DFT results

4H-SiC, Ge-for-Si substitution (Ge_Si), 4H phase, 1×10²⁰ cm⁻³ neutral defects on Si h sites; HSE06 (partly with r²SCAN force constants) + T-matrix and Boltzmann transport (remark: the same calculation in r2SCAN missed its lab check); mean phonon-defect scattering rate from the force-constant change alone (2 THz) 0.0016 ns⁻¹; mean phonon-defect scattering rate from the force-constant change alone (3 THz) 0.011 ns⁻¹; mean phonon-defect scattering rate from the force-constant change alone (4 THz) 0.044 ns⁻¹; mean phonon-defect scattering rate from the force-constant change alone (6 THz) 0.45 ns⁻¹; mean phonon-defect scattering rate from the force-constant change alone (8 THz) 4.2 ns⁻¹; mean phonon-defect scattering rate from the force-constant change alone (12 THz) 5.4 ns⁻¹